According to LAK with a full core hole on r2SCAN geometries, an O atom (neighbours Zn at 1.96 Å (which has 4 O), In at 2.18 Å (5 O), In at 2.19 Å (6 O), In at 2.20 Å (5 O); 2.42 Å from the defect) at an O vacancy (charge +2; the missing O was bonded to 2 In and 2 Zn; nearest metals Zn at 2.1 Å, In at 2.4 Å, Zn at 2.5 Å, In at 2.7 Å and In at 3.2 Å) in a-InZnO (In:Zn = 2:1) (broadening width 1 eV, energies corrected to reproduce the experimental peak in ZnO) (remark: not checked against measurements; a learned potential made the glass) has an oxygen K-edge photoabsorption cross section at peak 1 of 4 of 0.83 Mb, a cross section at the 2nd of 4 maxima in the O K-edge NEXAFS of 0.76 Mb, an O K-edge absorption cross section at the 3rd of 4 peaks of 0.81 Mb and an O K-edge XAS peak cross-section (peak 4 of 4) of 0.47 Mb. According to GGA-PBEsol, a (001) superlattice of perovskite BaTiO3 and BaSnO3 (1 and 1 cation planes in turn, stress-free, space group Amm2, pseudocubic axes a ≤ b, single domain at 0 K and fixed strain) (remark: the same calculation in r2SCAN+rVV10 missed its lab check) has a mean static relative permittivity of 26.5, an out-of-plane static dielectric constant of 29.1, a static dielectric constant along a of 25.2, a static dielectric tensor component εbb of 25.2 and a c-axis static κ of 29.1. At the HSE06 on r2SCAN geometries level, an O atom (bonded to 3 Ga; 2.96 Å from the defect) at an O vacancy (charge +2; the missing O was bonded to 3 Ga; nearest metals Ga at 1.4 Å, Ga at 2.0 Å, Ga at 2.3 Å, Ga at 2.7 Å and Ga at 3.3 Å) in amorphous Ga2O3 (remark: such values missed their lab check; a learned potential made the glass) shows a NQCC C_Q for ¹⁷O of 5.12 MHz. At the r2SCAN+rVV10 level, polar orthorhombic (Pca21) HfO₂ with Tb on 6.25% of the cation sites and compensating vacancies on 1.56% of the O sites (fully relaxed, one Hf₃₀Tb₂O₆₃ special quasirandom structure (SQS), single-domain, x_1 along the long axis and x_3 along P, with P referenced to fluorite) (remark: not checked against measurements) shows an elastic stiffness C44 of 92 GPa, an elastic stiffness C55 of 86 GPa and an elastic stiffness C66 of 125 GPa.